Calculations on MAX-phase Mo2GaC with r²SCAN yield a volume of 13.2 Å³ per atom.
With HSE, we obtain for RbSrAs [P4/nmm] a unit-cell parameter a of 5.463 Å, a unit cell dimension c of 8.011 Å, a density of 3.445 g/cc and a mean nearest-neighbour distance of 3.226 Å.